DFT results

| compound | system | functional | remark | calculated bandgap of the thin slab with surface states in the adsorbed-product configuration [eV] |
|---|---|---|---|---|
| amorphous SiO₂ surface bearing 4.1 Si-CH₃ groups per square nanometer | etch step (*O)2Si(CH3)2 + H2O(g) → (*O)Si(CH3)2(OH) + *OH (H2O breaking the Si-O back bond), reacting Si: initial d(Si-O) = 1.64, 1.65 Å, d(Si-C) = 1.84, 1.85 Å, 1.64 Å bond broken, 1.45 nm² supercell | HSE06-D3(BJ)//r²SCAN+rVV10 | may include the release of crowding strain; one patch of a glass that a learned potential made; one site of one small amorphous model | 6.76 |